Calculated properties

- Ru in place of one Si atom 3.0 Å below the Si-terminated NiSi2(111) surface, Ru relaxes off the site: r2SCAN+rVV10 on rescaled rev-vdW-DF2 geometries (remark: the same calculation in rev-vdW-DF2 missed its lab check on pure metals) energy to replace one silicon atom with ruthenium using the elemental solids as reservoirs 0.44 eV, impurity segregation energy, E(this site) − E(same site type 4.6 Å deep) 0.16 eV
- one added water molecule (whole or as two hydroxyls) in amorphous In-Ga oxide (In:Ga = 3:1), at a site beside a void where it rests at charge 0 as two hydroxyls, with O bonded to Ga at 1.94 Å, In at 2.18 Å, and O bonded to In at 2.21 Å, In at 2.23 Å: HSE06 (remark: a learned potential made the glass; not checked against measurements, and a related check on crystals missed; one site in one model) dissociation energy ΔE_diss (intact molecule → two hydroxyls) -1.00 eV
- In-Ga-Zn oxide (amorphous, 2:1:1 metal atomic ratio), In atom (bonded to 6 O; 3.96 Å from the defect) at interstitial H (charge -1; as H on metal; nearest metals In at 1.9 Å, In at 2.0 Å, Ga at 3.2 Å, Ga at 3.3 Å and In at 3.3 Å): HSE06 on r2SCAN geometries (remark: such values missed their lab check, which had only other elements; a learned potential made the glass; usually not the lowest form at this charge) ¹¹⁵In quadrupolar coupling constant C_Q -201 MHz
- β-gallia (space group C2/m), Sc_Ga, charge 0, on the Ga site with 6 O at 1.94 to 2.07 Å, atom: O with 3 Ga at 1.86 to 2.07 Å and 1 Sc at 2.13 Å, 2.1 Å from the defect: PBEsol ΔSCF on r2SCAN geometries (remark: such values missed their lab check) O 1s core-level shift relative to the same site in the perfect crystal -0.19 eV, O 1s XPS chemical shift vs. the mean of all oxygen sites in the defect-free crystal -0.08 eV
- cubic boron phosphide, Al_i, defects of charge +3, ignoring scattering from mobile carriers: r2SCAN + T-matrix and Boltzmann transport (remark: this method missed its lab check on dopants that give free carriers) κ_lat(300 K) at a defect concentration of 1×10¹⁷ cm⁻³ 472 W m-1 K-1, κ_lat(300 K) at a defect concentration of 1×10¹⁸ cm⁻³ 465 W m-1 K-1, κ_lat(300 K) at a defect concentration of 1×10¹⁹ cm⁻³ 410 W m-1 K-1, lattice thermal conductivity at room temperature for a defect concentration of 1 × 10²⁰ cm⁻³ 241 W m-1 K-1, lattice thermal conductivity κ_L (300 K, 1e21 defects/cm³) 96.5 W m-1 K-1
- amorphous In-Ga-Zn oxide (In:Ga:Zn = 5:1:6), O atom (bonded to 3 In and 1 Zn; 3.55 Å from the defect) at an O vacancy (charge +2; the missing O was bonded to 2 In and 1 Zn; nearest metals Zn at 2.1 Å, In at 2.4 Å, In at 2.4 Å, Zn at 3.0 Å and In at 3.3 Å): r2SCAN (remark: not checked against measurements; a learned potential made the glass; includes a lasting rearrangement of the glass; without the cell's charged background, about 0.2 eV higher per unit of positive charge; with the core hole its sign may differ) initial-state O 1s core-level binding energy shift relative to the O average in the defect-free film 0.88 eV, initial-state O 1s core-level binding energy shift relative to the same atom in the defect-free structure 0.48 eV
- NCCN* → 2 CN* on Ru(0001): rev-vdW-DF2 (remark: not checked against measurements) reaction energy with each species adsorbed separately -1.17 eV
- gaseous FeBr(CO)2, name: bromodicarbonyliron: B2GP-PLYP-D3(BJ)//ωB97X-D3(BJ) (remark: a ground state's spin is unsure; spin-contaminated) relative electronic energy of the doublet state (quartet = 0) -0.14 eV
- a single Cu adatom on W(110) with Au in a quarter of its top layer: RPBE (remark: not checked against measurements; the added element's arrangement is assumed) hopping diffusion barrier E_hop along the lowest-barrier direction 0.582 eV, activation barrier for atomic exchange between the adatom and the surface layer 0.399 eV
- (101)-oriented α-cristobalite SiO2 with a single-silanol surface concentration of 4.9 × 10¹⁴ cm⁻², C atom (in a molecule with no bond to the surface; bonded to 2 O and C) of intact adsorbed acetic acid, adsorbed at an areal density of 0.61/nm²: PBEsol ΔSCF on r2SCAN+rVV10 geometries (remark: its lab check passed, but had no case like this; less sure, as electrons probably drifted into a level that the hole pulls down) BE(C 1s) relative to E_vac of the surface prior to adsorption (single-line experimental calibration) 295.18 eV
- GeF3⁺ + I + 2e⁻ channel in electron ionization of gaseous GeF3I: PBE0-D3(BJ)//ωB97X-D3(BJ) (remark: not checked against measurements) thermodynamic threshold energy at 0 K 12.88 eV
- Ga–As oxidation by HO2⁻(aq) in GaAs modeled as the Ga(OH)2(H2O)-AsH2 cluster, microsolvated by 3 additional H2O, c(etchant) = 1 mol/L, oxidation in multiple steps: LC-ωPBE-D3(BJ)/SMD//B3LYP-D4 (remark: this method missed its lab check; leaves out a competing branch in which the oxidant splits; B3LYP-D4 and ωB97M-V disagree, so the saddle may be misplaced; the metal has fewer neighbors than in many solids, so may react far more easily than its film; the metal may hold too few waters; ωB97M-V's barriers on metals are below measured ones) Gibbs free energy of activation ΔG‡ at 25 °C for the greatest climb from the reactants or any previously reached minimum 116.8 kJ/mol, lg(k/s⁻¹) per bond from Eyring theory at 25 °C and c(etchant) = 1 mol/L -7.7
- tantalum mononitride (space group P-6m2), freestanding 0.44 nm thick membrane with (11-20) surface orientation, made, 3 ML, T = 300 K, I ∥ [0001], atomic-sphere projection: r2SCAN (remark: magnetic here, unlike the bulk, perhaps spuriously) layer-resolved ballistic conductance fraction (layer 1 from the top, mixed Ta–N plane) 35.0 %, layer-resolved ballistic conductance fraction (layer 2 from the top, mixed Ta–N plane) 29.9 %
- OH-terminated m-ZrO2(-111) (4.5 bridging OH nm⁻²), surface Zr atom (bonded to 7 O; 2.0 Å below the surface's top heavy atom; one of 6 alike): PBEsol ΔSCF on r2SCAN+rVV10 geometries (remark: its lab check passed, but had no case like this; its calibration, in a metal, may not carry over; less sure for a transition metal in a compound) Zr 3d5/2 core ionization energy (vacuum-level reference, calibrated using one measured peak) 185.92 eV
- In-Ga-Zn oxide (amorphous, 1:3:6 metal atomic ratio), Zn atom (bonded to 4 O; 3.47 Å from the defect) at an O vacancy holding one H (charge +1; as H on metal; the missing O was bonded to 1 Ga and 3 Zn; nearest metals Zn at 1.8 Å, Zn at 1.9 Å, Zn at 2.3 Å, Ga at 2.8 Å and Zn at 3.3 Å): HSE06 on r2SCAN geometries (remark: such values missed their lab check; a learned potential made the glass) ⁶⁷Zn quadrupolar coupling constant C_Q 19.8 MHz
- amorphous oxide of In and Ga in the atomic ratio 1:2, Ga atom (bonded to 5 O; 3.74 Å from the defect) at interstitial H (charge -1; as H on metal; nearest metals In at 1.9 Å, In at 1.9 Å, Ga at 2.7 Å, Ga at 2.8 Å and Ga at 3.3 Å): r2SCAN (remark: not checked against measurements; a learned potential made the glass; usually not the lowest form at this charge; without the cell's charged background, about 0.2 eV higher per unit of positive charge; with the core hole its sign may differ) initial-state Ga 1s core-level binding energy shift relative to the Ga average in the defect-free film -0.03 eV, initial-state Ga 1s core-level binding energy shift relative to the same atom in the defect-free structure -0.05 eV